DFT results

| Formula | Symmetry | Functional | σ_abs/V for a small spherical nanoparticle in water at λ = 400–700 nm [μm²/μm³] | σ_abs/V for a small spherical nanoparticle in water at λ = 700–1350 nm [μm²/μm³] |
|---|---|---|---|---|
| AgAs2Y | Pnma | r2SCAN | 13 | 3.5 |
| AlBiSe2 | C2/c | r²SCAN+rVV10 | 17 | 13 |
| InNi2Sn | Pmm2 | r2SCAN | 20 | 4.1 |
| CuNi9Ti2 | P4/mmm | r2SCAN | 9.5 | 2.3 |
| Hf2PdZn | P4/mmm | r2SCAN | 19 | 5.2 |
| NbNi2Ir | Pmmn | r2SCAN | 7.9 | 2.8 |
| In3Sc2Zn | Fmmm | r2SCAN | 13 | 5.0 |
| As2Ca | Cmcm | r2SCAN | 26 | 3.7 |
| AlNi2Y2 | C2/c | r2SCAN | 19 | 5.0 |
| FrKTe4 | P4/mmm | r²SCAN+rVV10 | 31 | 0.40 |
| Se3TeY4 | Pm-3m | r²SCAN+rVV10 | 49 | 5.6 |
| Ba4I2SeTe | P2/m | r²SCAN+rVV10 | 4.7 | 37 |